Simulation summary

The reaction [C6H6N]* + Hf(NMe2)4 → NMe2* + [C6H6N]Hf(NMe2)3 (Hf(NMe2)4 = tetrakis(dimethylamido)hafnium) at a full inhibitor layer of aniline (bound by aniline + OH* → C6H6N* + H2O; 4.6 per nm²) on hydroxylated monoclinic HfO2(-111) slab with a terminal OH density of 2.3 nm⁻² and a bridging OH density of 2.3 nm⁻² (1.31 nm² cell, gas at 10 Pa) was studied in transition-state theory on r2SCAN+rVV10 (remark: not checked against measurements; from a constrained structure, not a true saddle; the final products' energy is unknown; with estimated vibrations), where its log10 of the net rate per site in s⁻¹, ignoring competing reactions (150 °C) equals -92.6, its log10 of the net rate per site in s⁻¹, ignoring competing reactions (250 °C) equals -76.6 and its log10 of the net rate per site in s⁻¹, ignoring competing reactions (350 °C) equals -65.7.